Computed values

Q: What does r²SCAN+rVV10//rev-vdW-DF2 give for the step in which adsorbed CH₃C(O)O and adsorbed O react to give adsorbed CH₂C(O)O and adsorbed OH on Ir(100) (remark: not checked against measurements)?
A: The reaction energy (each species adsorbed separately) is -0.31 eV.

Task: estimate the r²SCAN+rVV10//rev-vdW-DF2 result for the reaction Al(CH3)3* → Al(CH3)2* + CH3* on Al/Ni-terminated NiAl(110) precovered with 3.2 PF3 per nm² (0.94 nm² cell) (remark: this method puts whole depositions too far uphill; it may split as it lands).
Answer: reaction energy (each species adsorbed separately) -0.49 eV

Task: estimate the HSE06-D3(BJ)//r²SCAN+rVV10 result for the reaction Si2Cl6(g) → SiCl3* + SiCl3* (dissociative adsorption) at neighbouring atoms of two dimers in one row (bare Si and bare Si) on Si(001)-(2×1):H surface, apart from the reacting sites (2.36 nm² slab cell) (remark: not checked against measurements).
Answer: reaction energy (from the separated reactants to the product) -3.36 eV

Task: estimate the r²SCAN+rVV10 result for the reaction Hf-O + H2 → Hf-H + H-O of one molecule with one Hf-O bond in amorphous phase of Hf₂Si₂O₅N₂ (one representative reaction site, r(Hf–O) = 2.17 Å, first shell of attacked Hf: 6 O + 1 N, of leaving O: 1 Si + 2 Hf, at 98° and 121° from the O–Hf bond) (remark: this method missed its lab check on reaction energies; a learned potential made the glass; other bonds change too; the search is unsure in glasses with a metal; the attacked bond doesn't fully break).
Answer: reaction energy (from the free gas and the empty glass, negative if favourable) 1.75 eV

Task: estimate the RPBE//r²SCAN+rVV10 result for the etch step (*Si)GeCl3 + H(g) → *Si• + GeHCl3(g) (H• breaking the last Ge-Si back bond, from the Ge side; once the site has reacted with 2 Cl2) on Cl-terminated Si₀.₅Ge₀.₅(100)-(2×1) surface with one Cl per dimer atom (site with one Ge atom initially bonded to three Cl (2.17, 2.17, 2.17 Å) and one Si (2.52 Å), 1.22 nm² surface cell) (remark: not checked against measurements; includes the strain of a crowded layer; one random arrangement of the alloy; other bonds change too).
Answer: reaction energy (from the separated reactants to the separated products) -4.75 eV

Q: What does optB88-vdW//rev-vdW-DF2 give for the reaction CH3OH* → CH3O* + H* on Rh(211) precovered with 9.4 CO per nm² (1.07 nm² cell) (remark: not checked against measurements)?
A: The reaction energy (each species adsorbed separately) is 0.37 eV.

Q: What does rev-vdW-DF2//r²SCAN+rVV10 give for the reaction Zn-O-H* + SiH(NMe2)3 → Zn-O-SiH(NMe2)2* + HNMe2 (next cycle's ligand exchange; following O-H* + ZnMe2 → O-ZnMe* + CH4 and then O-ZnMe* + H2O → O-Zn(OH)* + CH4; the grafted Zn is bonded to one O and one OH of the surface) on α-cristobalite SiO2(101) with 4.9 single silanols per nm² (1.63 nm² cell) (remark: not checked against measurements; the reference surface relaxed to a lower form)?
A: The reaction energy (from the separated reactants to the separated products) is -0.62 eV and the reaction energy (from the separated reactants to the separated products, at the best site found) is -0.82 eV.